## a free-standing (101) film of 2 cation layers cut from tetragonal (P42/nmc) ZrO2, indexed on a 3.6 × 3.6 × 5.2 Å cell, bare
r2SCAN+rVV10 results
remark: not checked against measurements; the k-mesh can miss a band edge
ionization energy averaged over both surfaces: 7.15 eV
mean of the top- and bottom-surface EAs: 2.80 eV
calculated band gap (counting any surface states): 4.34 eV

## a free-standing (100) film of 8 cation layers cut from tetragonal (P42/nmc) HfO2, indexed on a 3.6 × 3.6 × 5.2 Å cell, with 2 H2O taken up on each face per 37 Å² cell
r2SCAN+rVV10 results
remark: the same calculation in HSE06 missed its lab check; sensitive to the arrangement of H; the k-mesh can miss a band edge
ionisation energy I from bulk E<sub>v</sub> (mean of top and bottom faces): 5.47 eV

## a free-standing (011) film of 8 cation layers cut from monoclinic (P21/c) Hf0.5Zr0.5O2, Hf and Zr in alternate planes, in-plane lattice relaxed, with areas as cut, bare
r2SCAN+rVV10 results
remark: not checked against measurements; the k-mesh can miss a band edge
ionization energy averaged over both surfaces: 6.42 eV
mean of the top- and bottom-surface EAs: 2.13 eV
calculated band gap (counting any surface states): 4.28 eV